First-principles data

InW [No. 221] was studied in DFT (PBEsol), where its mean density of states in a window of roughly ±0.4 eV centred on EF equals 0.966 states/eV per atom.
Within DFT (PBEsol), neutral oxygen at an interstitial site (O_i) in orthorhombic W2C (24-atom simulation cell) is found to have a mean density of states in a window of roughly ±0.4 eV centred on EF of 0.457 states/eV per atom.
A neutral N-on-C antisite in ZrNbCN [R3m] (28-atom cell) was studied in DFT (PBEsol), where its mean density of states in a window of roughly ±0.4 eV centred on EF equals 0.333 states/eV per atom.
half-Heusler MgCuBi [No. 216] was studied in DFT (PBE), where its mean density of states in a window of roughly ±0.4 eV centred on EF equals 0.209 states/eV per atom.
An iodine-for-tellurium substitution (I_Te) (9-fold site) in TaW3S6Te2 [No. 156] (substitution level 1/6) was studied in PBE+D3(BJ) (remark: doubtful), where its mean density of states in a window of roughly ±0.4 eV centred on EF equals 0.186 states/eV per atom.
Within r2SCAN meta-GGA, ZrTiSi4 [No. 38] is found to have a mean density of states in a window of roughly ±0.4 eV centred on EF of 0.242 states/eV per atom.
Neutral oxygen at an interstitial site (O_i) in Fe3Ni2 [No. 12] (30-atom simulation cell) was studied in r2SCAN meta-GGA, where its mean density of states in a window of roughly ±0.4 eV centred on EF equals 0.680 states/eV per atom, its spin polarization P close to the Fermi level equals -60.37 %, its net spin magnetization integrated over the cell equals 58.77 Bohr magnetons and its largest atomic spin magnetic moment equals 2.943 Bohr magnetons.
TaVTe5Se3 [No. 1] was studied in DFT (PBEsol), where its mean density of states in a window of roughly ±0.4 eV centred on EF equals 0.353 states/eV per atom, its spin polarization P close to the Fermi level equals -1.69 % and its largest atomic spin magnetic moment equals 0.556 Bohr magnetons.
Fe6Co5Ni [No. 65] was studied in DFT (PBEsol), where its mean density of states in a window of roughly ±0.4 eV centred on EF equals 0.947 states/eV per atom, its spin polarization P close to the Fermi level equals -66.05 % and its largest atomic spin magnetic moment equals 2.705 Bohr magnetons.
Within r2SCAN+SOC, a neutral missing nitrogen atom (v_N) in hexagonal WN [No. 187] (36-atom simulation cell) is found to have a mean density of states in a window of roughly ±0.4 eV centred on EF of 0.463 states/eV per atom.
Within DFT (PBEsol), Ti2MoWGe4Si4 [No. 5] is found to have a mean density of states in a window of roughly ±0.4 eV centred on EF of 0.407 states/eV per atom and an alloy formation enthalpy from the C2 parent compounds TiMoGe2Si2 and TiWGe2Si2 of -0.329 meV/atom.
A zirconium-for-titanium substitution (Zr_Ti) in β-TiCl3 [No. 193] (dopant: Zr, 25%) was studied in rSCAN, where its mean density of states in a window of roughly ±0.4 eV centred on EF equals 0.386 states/eV per atom.
Neutral boron at an interstitial site (B_i) in L10 FePt (32-atom simulation cell, +1.6% equibiaxial strain parallel to (001)) was studied in DFT (PBE), where its mean density of states in a window of roughly ±0.4 eV centred on EF equals 0.779 states/eV per atom, its spin polarization P close to the Fermi level equals -54.34 % and its net spin magnetization integrated over the cell equals 52.93 Bohr magnetons.
Within DFT (PBEsol), Cu2Ga2Se3S [No. 139] is found to have a mean density of states in a window of roughly ±0.4 eV centred on EF of 0.385 states/eV per atom.
Within DFT (PBE), In substituting for Li in Li2Sn5 [P4/mbm] (1 in 8) (remark: doubtful) is found to have a mean density of states in a window of roughly ±0.4 eV centred on EF of 0.378 states/eV per atom.
Within RPBE, a neutral tantalum-on-niobium antisite (Ta_Nb) in TaNbC2 [No. 156] (36-atom simulation cell) is found to have a mean density of states in a window of roughly ±0.4 eV centred on EF of 0.739 states/eV per atom.